Computed values

Ga5P2As2Sb (space group R3m) / GFN1-xTB (tight binding) / K0: 61 GPa
SrCuZn2Ga (space group #44) / hybrid DFT (HSE06) / K0: 53 GPa